Simulation summary

CoSO4 [Cmcm], -1.2% biaxial strain in the (100) plane by r²SCAN -> maximum atom-resolved spin moment 2.728 Bohr magnetons, E_strain 1.651 meV/atom, mean in-plane stress (negative in compression) -1.495 GPa [experiment: unstrained CoSO4 (CrVO4 type, Cmcm): ordered moment = 3.3 μB (for Co)]
In5PAs3Sb [Cm] by PBE+D3(BJ) -> E_f -0.15 eV per atom